First-principles data

MgCdS2 [#115], +3% biaxial strain in the (001) plane
functional: HSE06@PBE
theoretical band gap: 3.0 eV

cubic Li2S, at 6 GPa
functional: GW (G0W0 from PBE)
theoretical band gap: 4.9 eV

BaMg3S4 [#221]
functional: r2SCAN meta-GGA
theoretical band gap: 1.8 eV

TiCu [#123], on the lattice of TiAl
functional: r2SCAN meta-GGA
theoretical band gap: 0.0 eV

α-quartz SiO2
functional: HSE06@PBE
theoretical band gap: 7.7 eV
experiment: band gap = 9.0 eV (quartz, approximate)

SiGe [#164], +1% biaxial strain in the (0001) plane
functional: r2SCAN meta-GGA
theoretical band gap: 0.3 eV
experiment: Si0.5Ge0.5 (alloy, amorphous): optical gap = 1.43 eV (film, hydrogenated a-Si,Ge:H, about 50 at.% Ge, magnetron sputtered, Tauc plot)

ZrB2 [#191], on the lattice of TaB2
functional: DFT (PBEsol)
theoretical band gap: 0.0 eV

CdPb3F8 [#221]
functional: HSE06@PBE
theoretical band gap: 5.6 eV

MgZn2Te3 [#119]
functional: r2SCAN meta-GGA
theoretical band gap: 2.1 eV

zuktamrurite (FeP2)
functional: PBE0
theoretical band gap: 2.3 eV
experiment: band gap = 0.4 eV (C18)

SrMg2N2 [P-3m1], +1.6% biaxial strain in the (0001) plane
functional: DFT (PBE)
theoretical band gap: 1.3 eV

RbLaO2 [#166]
functional: HSE06@PBE
theoretical band gap: 4.9 eV

YAlN2 [P3m1]
functional: HSE06@PBE
theoretical band gap: 2.9 eV

AuZnAs [F-43m]
functional: HSE06+D3(BJ)
theoretical band gap: 0.0 eV

GeC [#166], -1.2% uniaxial strain along [0001]
functional: PBE+D3
theoretical band gap: 0.6 eV

3C-SiC [F-43m]
functional: GW (G0W0 from PBE)
theoretical band gap: 2.2 eV
experiment: band gap = 2.3 eV (β (cubic, 3C))